Calculated properties

formula & space group & case & method & remark & result \\
\hline
alpha-quartz GeO2 & P3121 & N on O's site next to P on Ge's site, charge 0, C1 symmetry, local vibrational mode: the 6th highest of 7, in a phonon gap & r2SCAN & its lab check passed, but had no case like this & ω_harm 414 1/cm; harmonic vibrational frequency with the defect's ¹⁴N replaced by ¹⁵N 412 1/cm \\
a-Si3N4 (NH2 areal density = 4.3 nm⁻², NH areal density = 4.3 nm⁻²) & - & etch step (*N)SiF3 + HCl(g) → *NH + SiClF3(g) (HCl breaking the last Si-N back bond; once the site has reacted with 2 HF; the site also has a dative bond to *NH2), target Si starting with three Si–F bonds (1.61, 1.61, 1.63 Å) and two Si–N bonds (1.73, 2.15 Å), 1.73 Å bond severed, in-plane cell area 1.16 nm² & r2SCAN+rVV10 & its edge-sharing tetrahedra may be unusually reactive; one patch of a glass that a learned potential made; one site of one small amorphous model; the surface is metastable, as it has a lower form & vacuum-referenced energy of the slab's highest occupied state after reaction and desorption of any volatile product -4.64 eV; lowest unoccupied energy level of the slab relative to vacuum after the reaction step and removal of any gaseous product -0.78 eV; post-reaction outward dipole of the simulation cell minus that of the pre-reaction surface (any gas-phase product excluded) 0.18 e Å \\
amorphous Ga-Zn oxide (Ga:Zn = 1:5) & - & Zn atom (bonded to 4 O; 3.67 Å from the defect) at an O vacancy holding two H (charge 0; as two H on metals; the missing O was bonded to 4 Zn; nearest metals Zn at 2.0 Å, Zn at 2.1 Å, Zn at 2.4 Å, Zn at 2.8 Å and Zn at 2.9 Å) & HSE06 on r2SCAN geometries & such values missed their lab check; a learned potential made the glass; includes a lasting rearrangement of the glass & ⁶⁷Zn quadrupolar coupling constant C_Q 20.5 MHz \\
Ga dangling bond (backed by three N) with added OH near the interface of SiO2 on GaN(1-100) & - & located in GaN, interface 1 at a distance of 0.6 Å & HSE06 & one site in one model; the passivant also bonds to other atoms; its depth differs with its charge & net spin magnetic moment in charge state 0 0.00 μ_B \\
amorphous oxide of In and Ga in the atomic ratio 3:1 & - & Ga atom (bonded to 4 O; 3.90 Å from the defect) at an O vacancy with one H 3.6 Å away (charge -1; as H on metal; the missing O was bonded to 3 In and 1 Ga; the metals nearest to the vacant site are Ga at 1.3 Å, In at 1.7 Å, In at 2.6 Å, In at 2.6 Å and In at 3.7 Å) & LAK on r2SCAN geometries & such values missed their lab check; a learned potential made the glass; metals trap two of the electrons, and in HSE06 such forms are almost never as stable as charge +1 & ⁷¹Ga quadrupole coupling C_Q (eQV_zz/h) -14.5 MHz \\
bare, unpassivated (111) Cu2O & - & surface O atom (bonded to Cu, and to C of the adsorbate; 1.3 Å above the adsorbate-free surface's top heavy atom) beside reacted 1,3-dimethylimidazol-2-ylidene (turned into C5H8N2O (with O from the slab, with no bond to the surface)), adsorbate coverage of 0.81 per nm² & r2SCAN on r2SCAN+rVV10 geometries & another termination may be more stable; the surface is metastable, as it has a lower form; includes a rearrangement of the slab; other products may be lower & ground-state Bader charge of O -1.22 e; Bader charge on O in the core-hole state, including the charge of the hole -0.72 e \\
TiAl3 (titanium trialuminide) & I4/mmm & helium interstitial migration & r2SCAN & not checked against measurements & classical energy barrier to three-dimensional migration (no ZPE) 0.96 eV; zero-point-corrected energy barrier to three-dimensional migration 0.90 eV \\
Ta & Im-3m & Hf migration by the vacancy mechanism, on Ta's site, paired with a vacancy of Ta & r2SCAN & not checked against measurements & barrier to long-range 3D migration 0.79 eV; maximum saddle-point energy of the dopant-moving jumps, with the lowest dopant–vacancy pair as zero 0.56 eV; vacancy–solute binding energy, positive for attraction 0.43 eV \\
GaAs (gallium monoarsenide) & - & C_i, charge state +1, C_2v symmetry & HSE06 at r2SCAN's lattice & - & C–Ga bond length at the defect (64-site supercell, single k-point) 1.887 Å \\
Co diffusion in bulk fcc Ir & - & - & r2SCAN & this method missed its lab check & activation energy for migration of the Co–vacancy pair on Ir sites 2.41 eV \\
amorphous gallium tin oxide (Ga:Sn = 1:1 in atomic ratio) with interstitial hydrogen & - & - & DD-PBE0 & a learned potential made the glass; not checked against measurements; only 5 of 12 sites gave a value & standard deviation over sites of the lowest single-hop barrier, charge -1, from H on metal to a hydroxyl 0.25 eV \\
metathesis reaction Co(CH2CHCH2)(CO)3 + TiCl4 → CoCl(CO)3 + Ti(CH2CHCH2)Cl3 in the gas phase & - & - & CCSD(T)//ωB97X-D3(BJ) & not checked against measurements; a large T1 diagnostic & 298 K reaction enthalpy 122.8 kJ/mol \\
alpha-Al2O3 & R-3c & Cl on O's site next to Mg on Al's site, charge +1, spin 1/2, about C1 symmetry, nucleus: O with 3 Al at 1.86 to 2.02 Å, with the most spin & r2SCAN on HSE06 geometries & this charge is never the stable one & ¹⁷O quadrupolar coupling constant CQ -9.06 MHz; site spin magnetisation (Voronoi-cell integration) 0.586 electrons \\
otherwise H-covered Ge(001) with a (2×1) reconstruction & - & reaction AsH2* + H* → AsH* + H2(g) (elimination from an adsorbed fragment; the group's H leaves with the other site's H) at the two atoms of one dimer (Ge-AsH2 and Ge-H), 2.56 nm² slab cell & r2SCAN+rVV10 & not checked against measurements & ΔE_rxn (separated products, best site found) 0.82 eV \\
CH3OH* + Cl* → CH3O* + HCl* on Rh(211) predosed to 5.6 Cl per nm² & - & simulation cell of 1.07 nm² in the surface plane & rev-vdW-DF2 & this method missed its lab check on clean surfaces' barriers & activation barrier from reactants adsorbed at infinite separation 1.05 eV; reverse activation barrier from the separately adsorbed products 0.16 eV \\
uncharged aqueous species [B(H2PO4)2(OH)(H2O)] & - & tetrahedral, singlet, ligand bound by 2 phosphoryl O, protonated at phosphoryl O ×4; ligand, in any protonation state: phosphate & B3LYP-D4/C-PCM with no outer waters & - & phosphoryl O–B bond distance 1.474 Å; B–O(hydroxide) bond distance 1.408 Å; B–OH2 bond length 1.563 Å \\
Ru(0001), with a full layer of H in fcc hollows & - & surface Ru atom (bonded to 2 H and 9 Ru; level with the adsorbate-free surface's top heavy atom) beside reacted Hf(OEt)4 (turned into C8H21HfO4 (with H from the slab, on Ru)), coverage 0.63 per nm² & r2SCAN+rVV10 & other products may be lower & smallest bond length d(Ru–H) 1.91 Å; d_max(Ru–H) 1.93 Å; lower end of the Ru–Ru bond-length range 2.61 Å; longest Ru–Ru bond 2.73 Å \\
amorphous indium gallium zinc oxide with an atomic ratio of In:Ga:Zn = 5:1:3 & - & Zn atom (with a share of the trapped electrons; neighbours O at 1.98, 2.00 and 2.04 Å; nearest metal In at 2.58 Å; 2.99 Å from the defect) at interstitial H (charge -1; as a hydroxyl; nearest metals In at 2.5 Å, In at 2.6 Å, In at 2.6 Å, Ga at 2.7 Å and Zn at 3.0 Å) & r2SCAN & not checked against measurements; a learned potential made the glass; it may ionize in a larger cell; metals trap two of the electrons, and in HSE06 such forms are almost never as stable as charge +1; without the cell's charged background, about 0.2 eV higher per unit of positive charge; with the core hole its sign may differ & Zn 1s binding energy shift in the initial-state approximation, relative to the Zn mean in the pristine film 0.81 eV; initial-state zinc 1s core-electron binding energy minus that of the same atom without the defect 0.43 eV \\
[Y(C6H5O2)(H2O)6]²⁺ dissolved in water & - & dodecahedral, singlet, ligand bound by 1 phenolic O and 1 phenolic OH, protonated at coordinated phenolic O; ligand, in any protonation state: catecholate & ωB97M-V/SMD//B3LYP-D4 with 12 explicit outer waters & - & total IAO charge of the explicit outer hydration shell 0.54 e \\
Si on C's site near the interface of nitrided SiO2 on 4H-SiC(11-20) & - & 6.8 Å into the 4H-SiC from interface 2, at a site bonded to 4 Si & HSE06 & one site in one model & net spin magnetic moment in charge state +2 2 μ_B; d_min of the Si atom (bond to Si, q = +2) 2.175 Å; IAO charge of the Si atom, charge state +2 0.01 e; maximum Hirshfeld spin moment on a single atom (Si), charge state +2 0.44 μ_B \\
an O vacancy with added S near the interface of amorphous Al2O3 on amorphous InGaZnO4 & - & 0.7 Å into the amorphous InGaZnO4 from interface 2 & HISS & one site in one model; the glass itself may hold the carrier; the passivant doesn't stay bonded at the defect; includes a wider rearrangement of the stack; an unsure charge correction; its depth differs with its charge; the same calculation in HSE06 missed its lab check & (+6/0) charge transition level above the VBM of amorphous InGaZnO4 2.89 eV \\
interstitial H near the Ge(111)/GeO2 interface & - & 1.5 Å inside a-GeO2 from interface 1, O coordination number 1 (q = +1) and 1 (q = -1) & HISS & one site in one model; the H stays a proton, with its electrons on the stack's own atoms; the same calculation in HSE06 missed its lab check & effective correlation energy U (negative for negative-U behavior), charge state 0 0.25 eV \\
α-cristobalite SiO2(101) with 4.9 single silanols per nm² & - & band of the Si-O stretch of OH bonded to Si (mixed with the bend of OH bonded to Si; motion of the slab's own bonds; the higher in wavenumber of 2 such; 2 modes per cell) at the reacting site after the step O-H* + SiMe3(OMe) → O-SiMe2(OMe)* + CH4, 1.6 nm² cell & rev-vdW-DF2 & the product may have lower forms & average length of the stretching bonds 1.630 Å \\
Si (elemental silicon) & - & Mn_i–Au_Si center, charge +1, spin 3/2, about C3v symmetry, nucleus: Au with 4 Si at 2.34 to 2.50 Å and 1 Mn at 2.57 Å, part of the defect, 2.57 Å from the atom with the most spin & DD-PBE0 on HSE06 geometries & transition-metal guests' couplings missed their lab check; may be spin-contaminated; sensitive to the k-mesh; the orbital term is left out, and may be large & isotropic HFCC of gold-197 21.0 MHz; b(¹⁹⁷Au) (A∥ = A_iso + 2b) 2.69 MHz \\
the reaction HBr* → Br* + H* on Al-terminated D023-ZrAl3(110) & - & - & r2SCAN+rVV10//rev-vdW-DF2 & the same calculation in rev-vdW-DF2 missed its lab check & transition-state energy relative to the adsorbed reactant 0.06 eV; energy of the activated complex relative to the reactant in the gas phase -0.22 eV \\
ZnO (zinc monoxide) & - & V_O–S_O center, charge 0, Cs symmetry, local vibrational mode: the 2nd highest of 3, in a phonon gap & RPBE at r2SCAN's lattice & its lab check passed, but had no case like this & ω_harm 356 1/cm \\
Mo3Si (trimolybdenum silicide) & Pm-3n & Sn_i & r2SCAN & not checked against measurements; it pushes an atom of Si off its site & dissolution energy of Sn, referenced to bulk Sn 7.60 eV \\
splitting of Al(C2H5)3Cl* into Al(C2H5)2Cl* + C2H5* on the mixed aluminum/ruthenium-terminated RuAl(110) surface & - & - & harmonic transition-state theory on RPBE//rev-vdW-DF2 & - & log₁₀(k_−1/s⁻¹), reverse step, per site with θ = 1 for each reacting adsorbate, T = 300 °C 2.5 \\
reaction AlH(CH3)2* → Al(CH3)2* + H* on Al-terminated γ-TiAl(110) precovered with 17.5 F per nm² & - & simulation cell of 1.37 nm² in the surface plane & harmonic transition-state theory on RPBE//rev-vdW-DF2 & the surface itself rearranges; an adsorbed state may be short-lived; it may split as it lands; the layer has a lower arrangement that the search missed; the barrier may be too high, as the path starts above the reactants' lowest state; the layer rearranges into a higher form than its reference, and a lower one may exist; the search may have missed a lower arrangement of the layer; may include a further rebuilding of the surface & log10(k1/s⁻¹), forward step, T = 200 °C -4.1; log10(k1/s⁻¹), forward step, T = 300 °C -1.1; log10(k1/s⁻¹), forward step, T = 400 °C 0.9 \\
MoN (molybdenum mononitride) & Pnma & S_i, energetically most favorable site, S dislodges N and takes its place, 6 Mo and 7 N around S, host N moved off regular sites & r2SCAN & rough, from a coarse k-mesh & Ω_rel 18.9 Å^3 \\
O-vacancy defect near the interface of an amorphous La2O3 film on amorphous HfO2 & - & at a depth of 3.2 Å in amorphous HfO2 from interface 2, 3-fold coordinated by Hf & r2SCAN & one site in one model; a metastable level in HSE06; the glass itself may hold the carrier; the same calculation in HSE06 missed its lab check & (+1/0) charge transition level above the VBM of amorphous La2O3 2.82 eV \\
a single Bi adatom on bare InAs(110) & - & - & transition-state theory on r2SCAN+rVV10 & this method missed its lab check on barriers & site-to-site jump frequency per path along the second-easiest direction at 25 °C 6.6e-07 s⁻¹; site-to-site jump frequency per path along the second-easiest direction at 100 °C 0.0035 s⁻¹; site-to-site jump frequency per path along the second-easiest direction at 250 °C 61 s⁻¹; site-to-site jump frequency per path along the second-easiest direction at 400 °C 14000 s⁻¹ \\